- La6WO12 (0001) (R-3), outermost layer 3 O, subsurface 3 O and 3 La, from the bulk band edges: r2SCAN electron affinity 2.17 eV
- Zn2SiO4 (R-3), (11-20) surface, ending in half a plane of O over 2 O and Zn2Si, from the bulk band edges: r2SCAN electron affinity 4.46 eV
- InAsSe3 (150) (Cmc21), outermost layer Se, subsurface AsSe, from the bulk band edges: HSE06 electron affinity 4.43 eV
- Fe2(SO4)3 (R-3), (01-12) surface, ending in half a plane of O over O, from the bulk band edges: r2SCAN+U electron affinity 6.53 eV
- Cu2CdGeTeSe3 (001) (Cm), outermost layer half a layer of Cu, subsurface TeSe, from the bulk band edges: r2SCAN+rVV10 electron affinity 4.44 eV
- ZnScInS4 (110) (Imma), outermost layer half a layer of Zn, subsurface ScInS4, from the bulk band edges: r2SCAN electron affinity 4.72 eV
- MgHg3Te4 (010) (Pmn21), outermost layer Hg2Te2, subsurface MgHgTe2, from the bulk band edges: HSE06 electron affinity 4.75 eV
- InAl4Sb5 (010) (Imm2), outermost layer AlSb, subsurface AlSb, AlSb and InSb, from the bulk band edges: r2SCAN+rVV10 electron affinity 3.66 eV
- Cd2GeAs4 (101) (Pnma), outermost layer 2 Cd, subsurface As, from the bulk band edges: r2SCAN electron affinity 4.07 eV
- Ca4PtO6 (R-3c), (01-12) surface, ending in half a plane of Ca over O, O, Ca and PtO, from the bulk band edges: HSE06 electron affinity -1.09 eV
- Y2Bi2O7 (10-1) (P21), outermost layer O, subsurface Bi, from the bulk band edges: HSE06 electron affinity 3.35 eV
- CuHg2BS4 (I-4), (102) surface, ending in 2 S over CuHg2BS, from the bulk band edges: r2SCAN electron affinity 4.99 eV
- YCuO3 (010) (Pbcm), outermost layer YO2, subsurface Cu, from the bulk band edges: HSE06 electron affinity 4.44 eV
- Ba2CoSi2O7 (P-421m), (101) surface, ending in O (out of SiO3) over Ba, SiO2 (out of SiO3) and Co, from the bulk band edges: r2SCAN+U electron affinity 0.83 eV
- Cu2InAlTe4 (101) (I-4), outermost layer Te, subsurface In, from the bulk band edges: r2SCAN+rVV10 electron affinity 3.93 eV
- C12H12Cl4Cu2N6 (110) (C2/c), outermost layer H, subsurface H (out of CH2), N, H, CH (out of CH2), C and 2 C, from the bulk band edges: r2SCAN+rVV10 electron affinity 4.16 eV
- Ba2SrTeO6 (20-1) (C2/m), outermost layer half a layer of Sr, subsurface BaO2, from the bulk band edges: r2SCAN electron affinity -0.96 eV
- BaSnSiSe4 (10-1) (P21/m), outermost layer Sn, subsurface Se, from the bulk band edges: r2SCAN+rVV10 electron affinity 2.83 eV
- RbNiBr3 (11-20) (P63/mmc), outermost layer Br, subsurface RbNiBr, from the bulk band edges: HSE06 electron affinity 3.60 eV
- BaTi4O9 (Pmmn), (001) surface, ending in 2 O over O, from the bulk band edges: r2SCAN electron affinity 4.31 eV
- Ba5Se4S (001) (Immm), outermost layer half a layer of BaSe, subsurface BaSe, BaSe and BaS, from the bulk band edges: r2SCAN+rVV10 electron affinity 2.34 eV
- Cd4TeSeS2 (I-42m), (001) surface, ending in half a plane of Cd over 2 S, from the bulk band edges: r2SCAN+rVV10 electron affinity 4.57 eV
- spinel FeRh2S4 (110), outermost layer FeRhS2, subsurface S, from the bulk band edges: r2SCAN electron affinity 5.19 eV
- LaCuO2 (10-10) (P63/mmc), outermost layer CuO2, subsurface 2 La, from the bulk band edges: r2SCAN electron affinity 2.13 eV
- Ag2Pd(NO2)4 (001) (P21/c), outermost layer O (out of AgN2O), subsurface O, AgN2 (out of AgN2O) and 3 O, from the bulk band edges: r2SCAN electron affinity 4.44 eV
- Sr14Sn3As12 (R3), (11-20) surface, ending in As over Sr, from the bulk band edges: r2SCAN+rVV10 electron affinity 2.66 eV
- Ba3Ti2O7 (Fmm2), (110) surface, ending in half a plane of O over BaO, half a plane of O and Ti, from the bulk band edges: HSE06 electron affinity 2.31 eV
- RbMg(CO3)F (P-62m), (10-10) surface, ending in O over Rb, from the bulk band edges: HSE06 electron affinity 0.65 eV
- MgCd2Te3 (Cc), (010) surface, ending in MgCdTe2 over Cd2Te2, from the bulk band edges: HSE06 electron affinity 3.78 eV
- AgCuHgSiS4 (112) (I-4), outermost layer S, subsurface 2 S, from the bulk band edges: r2SCAN electron affinity 5.10 eV
- AgMg2GaS4 (110) (I-42m), outermost layer S, subsurface 2 Mg, from the bulk band edges: HSE06 electron affinity 3.48 eV
- Cu2MgSiSe2S2 (113) (Fmm2), outermost layer Cu, subsurface S, from the bulk band edges: HSE06 electron affinity 3.44 eV